DFT results

[AM05] ScInN2 (space group P-4m2): highest zone-center phonon frequency of the computed cell = 622.7 1/cm, InN–ScN mixing energy (F-43m endmembers as reference) = 0.056 meV per atom
[MACE-MPA-0 (machine-learned potential)] MoTa5 (space group P4/mmm, No. 123): highest zone-center phonon frequency of the computed cell = 203.5 1/cm
[DFT (PBEsol)] GdRbS2 (space group R-3m, No. 166): highest zone-center phonon frequency of the computed cell = 260.7 1/cm, largest local spin magnetic moment μ_spin = 6.928 μB
[DFT (r2SCAN)] BaNi2O8Sr5 (space group C2, No. 5): highest zone-center phonon frequency of the computed cell = 634.7 1/cm, largest local spin magnetic moment μ_spin = 1.374 μB, Ba3NiO4–Sr3NiO4 mixing energy (R-3c endmembers as reference) = 11.70 meV per atom
[DFT (r2SCAN)] Cl6Cs2FrI3 (space group C2/m, No. 12): highest zone-center phonon frequency of the computed cell = 262.0 1/cm, FrICl2–CsICl2 mixing energy (R-3m endmembers as reference) = 0.222 meV per atom
[DFT (r2SCAN)] ZnTlAlS3Te (space group P1): highest zone-center phonon frequency of the computed cell = 425.2 1/cm
[DFT (r2SCAN)] Rb3KPo2 (space group P-4m2): highest zone-center phonon frequency of the computed cell = 101.3 1/cm, K2Po–Rb2Po mixing energy (Fm-3m endmembers as reference) = 4.356 meV per atom
[DFT (r2SCAN)] Rb2SSb2Se2Te (space group P1, No. 1): highest zone-center phonon frequency of the computed cell = 327.2 1/cm
[r2SCAN+D4] BaSrZnTeO6 (space group Cm): highest zone-center phonon frequency of the computed cell = 731.7 1/cm
[DFT (r2SCAN)] I2Sn3Te2 (space group C2/m, No. 12): highest zone-center phonon frequency of the computed cell = 136.7 1/cm
[rVV10] Hg6SSe5 (space group C2, No. 5): highest zone-center phonon frequency of the computed cell = 287.8 1/cm, HgSe–HgS mixing energy (P3221 endmembers as reference) = 2.480 meV per atom
[MACE-MPA-0+D3(BJ) (machine-learned potential)] PbHfO3 (space group C2/m): highest zone-center phonon frequency of the computed cell = 595.9 1/cm
[DFT (r2SCAN)] Ge2HfN4 (space group I-42d, No. 122): highest zone-center phonon frequency of the computed cell = 820.0 1/cm
[DFT (PBEsol)] CaIn2Sb (space group C2/m, No. 12) (remark: doubtful: the k-mesh, or the interpolation on it, may be too coarse): highest zone-center phonon frequency of the computed cell = 184.6 1/cm
[r2SCAN+D3(BJ)] AlSe2 (space group P-1, No. 2): highest zone-center phonon frequency of the computed cell = 465.5 1/cm
[r2SCAN+D3(BJ)] O2RaSr (space group R-3m, No. 166): highest zone-center phonon frequency of the computed cell = 408.3 1/cm
[r2SCAN+D3(BJ)-ATM] K2LiNaTe4Zn2 (space group C222, No. 21): highest zone-center phonon frequency of the computed cell = 349.0 1/cm, KLiZnTe2–KNaZnTe2 mixing energy (I-4m2 endmembers as reference) = -0.495 meV per atom
[DFT (PBEsol)] InTe (space group Pnnm, No. 58): highest zone-center phonon frequency of the computed cell = 180.2 1/cm
[DFT (PBEsol)] F4Rb2V (space group I4/mmm, No. 139), (001) biaxial strain, ε = +0.5%: highest zone-center phonon frequency of the computed cell = 482.8 1/cm, largest local spin magnetic moment μ_spin = 2.323 μB, energy relative to the unstrained structure = 0.308 meV per atom, mean in-plane normal stress in the tension-positive convention = 0.583 GPa
[hybrid DFT (HSE06)] Rb2CrF5 (space group P4/mmm), +4.5% biaxial strain in the (001) plane, other dimensions held: highest zone-center phonon frequency of the computed cell = 597.5 1/cm, largest local spin magnetic moment μ_spin = 2.570 μB, energy relative to the unstrained structure = 10.31 meV per atom, mean in-plane normal stress in the tension-positive convention = 1.713 GPa
[optPBE-vdW] Cd2Cl6Mn (space group P-31m, No. 162): highest zone-center phonon frequency of the computed cell = 222.2 1/cm, largest local spin magnetic moment μ_spin = 4.453 μB
[PBE0] MoO3 (space group P-421m, No. 113): highest zone-center phonon frequency of the computed cell = 1055 1/cm
[DFT (r2SCAN)] SrZn2Cl4F2 (space group C2/m): highest zone-center phonon frequency of the computed cell = 392.8 1/cm
[PET-MAD-S 1.6+D3(BJ) (machine-learned potential)] SbS2 (space group C2/m): highest zone-center phonon frequency of the computed cell = 466.6 1/cm